r2SCAN run on YIn₅ (Cmmm) finished: optical absorption per unit volume of a small spherical particle in water between 400 and 700 nm = 8.0 μm²/μm³, optical absorption per unit volume of a small spherical particle in water between 700 and 1350 nm = 2.2 μm²/μm³
r2SCAN run on Sc₆AlP₂Se₃ (C2/m) finished: optical absorption per unit volume of a small spherical particle in water between 400 and 700 nm = 19 μm²/μm³, optical absorption per unit volume of a small spherical particle in water between 700 and 1350 nm = 9.1 μm²/μm³
r2SCAN run on Sr₂Au₄GaSn₃ (P4̄m2) finished: optical absorption per unit volume of a small spherical particle in water between 400 and 700 nm = 23 μm²/μm³, optical absorption per unit volume of a small spherical particle in water between 700 and 1350 nm = 5.8 μm²/μm³
r2SCAN run on Sc₄MgPd₃ (P4/mmm) finished: optical absorption per unit volume of a small spherical particle in water between 400 and 700 nm = 26 μm²/μm³, optical absorption per unit volume of a small spherical particle in water between 700 and 1350 nm = 8.7 μm²/μm³
r2SCAN run on Ni₂Al₂Si (P3̄m1) finished: optical absorption per unit volume of a small spherical particle in water between 400 and 700 nm = 13 μm²/μm³, optical absorption per unit volume of a small spherical particle in water between 700 and 1350 nm = 7.8 μm²/μm³
r2SCAN run on YSc₂Al₆ (P6/mmm) finished: optical absorption per unit volume of a small spherical particle in water between 400 and 700 nm = 12 μm²/μm³, optical absorption per unit volume of a small spherical particle in water between 700 and 1350 nm = 5.1 μm²/μm³
r2SCAN run on Tm₄RhIn (F4̄3m) finished: optical absorption per unit volume of a small spherical particle in water between 400 and 700 nm = 15 μm²/μm³, optical absorption per unit volume of a small spherical particle in water between 700 and 1350 nm = 5.2 μm²/μm³
r2SCAN run on ScRhAl (P-62m) finished: optical absorption per unit volume of a small spherical particle in water between 400 and 700 nm = 15 μm²/μm³, optical absorption per unit volume of a small spherical particle in water between 700 and 1350 nm = 5.5 μm²/μm³
r2SCAN run on hexagonal MnAs finished: optical absorption per unit volume of a small spherical particle in water between 400 and 700 nm = 23 μm²/μm³, optical absorption per unit volume of a small spherical particle in water between 700 and 1350 nm = 6.0 μm²/μm³
r2SCAN run on BaRhIrCu (R3m) finished: optical absorption per unit volume of a small spherical particle in water between 400 and 700 nm = 12 μm²/μm³, optical absorption per unit volume of a small spherical particle in water between 700 and 1350 nm = 4.8 μm²/μm³
r2SCAN+rVV10 run on Sn2Sb2Te5 (P-3m1) finished: optical absorption per unit volume of a small spherical particle in water between 400 and 700 nm = 9.4 μm²/μm³, optical absorption per unit volume of a small spherical particle in water between 700 and 1350 nm = 2.4 μm²/μm³
r2SCAN run on Ca₂IrN₂ (I4/mmm) finished: optical absorption per unit volume of a small spherical particle in water between 400 and 700 nm = 19 μm²/μm³, optical absorption per unit volume of a small spherical particle in water between 700 and 1350 nm = 8.1 μm²/μm³